| formula | space group | system | theory | remark | result |
|---|---|---|---|---|---|
| Li2PtIn | F-43m | (111) top surface, current along [10-1], single crystal with fully diffuse surfaces | r²SCAN + a Boltzmann size-effect model | not checked against measurements; its bulk resistivity comes from a calculation that missed its lab check | electrical resistivity as a 5 nm thin film at 295 K 17.4 μΩ·cm; electrical resistivity as a 10 nm thin film at 295 K 13.2 μΩ·cm; electrical resistivity as a 20 nm thin film at 295 K 10.9 μΩ·cm |
| CH_ad on the Si-terminated (112) facet of tetragonal MoSi2 in the presence of 16.9 preadsorbed silicon atoms per nm² | - | 1.24 nm² surface supercell | rev-vdW-DF2 | this method missed its lab check on clean surfaces; the surface itself rearranges; the layer rearranges into a lower form than its reference; the layer has a lower arrangement that the search missed | energy of formation from CH4(g) and H2(g) 0.91 eV; change in adsorbate binding energy from the clean surface (positive = weakened, negative = strengthened) 0.11 eV |
| gaseous ZnMe | - | name: methylzinc | ωB97X-D3(BJ) | - | distance between the zinc and carbon atoms 2.018 Å |
| beta-silicon nitride | - | nitrogen interstitial, charge 0, C1 but nearly Cs symmetry, local vibrational mode: the highest of 2, mainly a stretch of N-N | DFT (r2SCAN) | - | vibrational frequency in the harmonic approximation 1536 cm^-1; localised-mode wavenumber in the harmonic approximation for ¹⁵N rather than ¹⁴N on the defect's N site 1510 cm^-1; harmonic vibrational wavenumber after ¹⁴N → ¹⁵N isotopic substitution of one N atom 1.32 Å from the defect's N 1512 cm^-1 |
| the gas-phase dissociative ionization e⁻ + Ir(acac)(cod) → Ir(acac)⁺ + cod + 2 e⁻ | - | acac: acetylacetonato, cod: 1,5-cyclooctadiene | PBE0-D3(BJ)//ωB97X-D3(BJ) | not checked against measurements | 0 K thermochemical limit for the reaction 11.99 eV |
| RuAl(110) (clean surface) | - | F atom (bonded to Al and Ru of the surface) of reacted CF (split into C (on Al and Ru) and F (on Al and Ru)), coverage = 1.00/nm2 | r²SCAN+rVV10 | other products may be lower | r(F_ads–Al_surf) 1.76 Å; r(F_ads–Ru_surf) 2.43 Å; vertical offset Δz from the highest non-H atom of the pre-adsorption surface 1.5 Å |
| amorphous SiO2 with 4.1 OH/nm² | - | reaction O-H* + SiMe2(NMe2)2 → O-SiMe(NMe2)2* + CH4 (first ligand exchange), surface cell area 1.45 nm² | r²SCAN+rVV10 | not checked against measurements; one patch of a glass that a learned potential made | adsorption energy of the reactant before it reacts (negative values mean binding) -1.16 eV; energy of reaction between isolated reactants and isolated products -2.22 eV |
| one Mo atom adsorbed on clean p(2×2)-reconstructed Si(100) with asymmetric dimers | - | - | r²SCAN+rVV10 | this method missed its lab check on metal adatoms; it lies within the top layers, so is no ordinary adatom | energy of adsorption from the free atom (negative for stable adsorption) -4.281 eV |
| CCCCC* → CCCC* + C* on Ni/Si-terminated NiSi(111) | - | - | optB88-vdW//rev-vdW-DF2 | the same calculation in rev-vdW-DF2 missed its lab check; the surface itself rearranges | energy barrier for the surface reaction from the adsorbed initial state 1.95 eV |
| thermal atomic layer deposition of rhodium on Rh(211) with Rh(acac)(CO)2 followed by O2 and then H2 | - | doses: 10 Pa for 2 s then 100 Pa for 10 s then 100 Pa for 10 s, with 5 s purges, acac: acetylacetonate | a mean-field microkinetic model on RPBE//rev-vdW-DF2 (worse than guessing on published processes) | this model missed its lab check; every site acts as a step edge in the model; the precursor already loosens a ligand as it lands; the model has no sink for the precursor's carbon, so any that stays limits growth; saturation is unsure, as dense layers rebuild the surface; self-limited growth, with solid C favoured | net per-cycle Rh growth at 100 °C 0.31 atoms/nm² |
| the sublimation 1/2 Al2(C7H10F6NO2)2(Me)4(s) → AlC9F6H16NO2(g) (C7H10F6NO2 has SMILES COCCNCC([O-])(C(F)(F)F)C(F)(F)F) | - | molecular crystal, space group P21/c, 2 formula units per primitive cell, hypothetical packing copied from the In analogue | r²SCAN-D4//rev-vdW-DF2 | the same calculation in rev-vdW-DF2 missed its lab check on differences between like compounds | electronic energy change on sublimation (no vibrational terms) 101.9 kJ mol⁻¹; molar enthalpy of sublimation at T = 298 K 94.9 kJ mol⁻¹ |
| 4H-silicon carbide | P63mc | zinc incorporated on the silicon sublattice, 4H structure, h site of the Si sublattice, defect charge -2, scattering by free carriers omitted, mean over directions | HSE06 (partly with r²SCAN force constants) + T-matrix and Boltzmann transport | the same calculation in r2SCAN missed its lab check on dopants that give free carriers; the defect's scattering is probably a little low; from a small supercell, whose images affect the defect strongly | lattice thermal conductivity (LTC) with 1 × 10^17 defects/cm^3 at room temperature 469 W/(m K); lattice thermal conductivity at room temperature for a defect concentration of 1 × 10¹⁸ cm⁻³ 449 W/(m K); κph (T = 300 K, n_def = 1 × 10¹⁹ cm⁻³) 366 W/(m K); κL at room temperature with 1 × 10²⁰ defects/cm³ 213 W/(m K); κ_lat(300 K) at a defect concentration of 1×10²¹ cm⁻³ 94.8 W/(m K) |